| compound | space group | method | r2SCAN electron mean free path at 300 K [nm] |
|---|---|---|---|
| L21 MgNi2Sn | - | phonons alone in r²SCAN, at 300 K | 12.8 |
| Cu4GaLa | No. 65 | phonons alone in r²SCAN, at 300 K | 6.4 |
| Ag3Mg | No. 194 | phonons alone in r²SCAN, at 300 K | 32.4 |
| CaH4NaPd2 | No. 123 | phonons alone in r²SCAN, at 300 K | 28.6 |
| NbP | No. 187 | phonons alone in r²SCAN, at 300 K | 20.4 |
| LiPd4InGe | P4/mmm | phonons alone in r²SCAN, at 300 K | 24.6 |
| H3Li2Pt2 | No. 65 | phonons alone in r²SCAN, at 300 K | 24.7 |
| H4Pd4RhSc | No. 65 | phonons alone in r²SCAN, at 300 K | 4.2 |
| Ga3Ti2 | No. 83 | phonons alone in r²SCAN, at 300 K | 6.2 |
| YHg3 | P63/mmc | phonons alone in r²SCAN, at 300 K | 5.5 |
| LiNiZn2 | No. 225 | phonons alone in r²SCAN, at 300 K | 14.3 |
| rock-salt NZr | No. 225 | phonons alone in r²SCAN, at 300 K | 4.8 |
| Cu4RbS3 | No. 123 | phonons alone in r²SCAN, at 300 K | 3.5 |
| LaNiZn | P-62m | phonons alone in r²SCAN, at 300 K | 2.4 |
| CInNb2 MAX phase | - | phonons alone in r²SCAN, at 300 K | 6.6 |
| In3La | No. 221 | phonons alone in r²SCAN, at 300 K | 7.8 |
| Li12SnSb3 | Pm-3m | phonons alone in r²SCAN, at 300 K | 6.8 |
| ScMgCd2 | Fm-3m | phonons alone in r²SCAN, at 300 K | 14.6 |
| ordered Ba0.5Sr0.5Cu | No. 187 | phonons alone in r²SCAN, at 300 K | 11.3 |
| H2Li2Pt | No. 71 | phonons alone in r²SCAN, at 300 K | 55.6 |
| Al2IrOs | No. 225 | phonons alone in r²SCAN, at 300 K | 21.2 |
| BaNiGeN | P4/nmm | phonons alone in r²SCAN, at 300 K | 2.3 |
| N2Ti3 | No. 71 | phonons alone in r²SCAN, at 300 K | 5.1 |
| H4NTi3 | No. 166 | phonons alone in r²SCAN, at 300 K | 6.6 |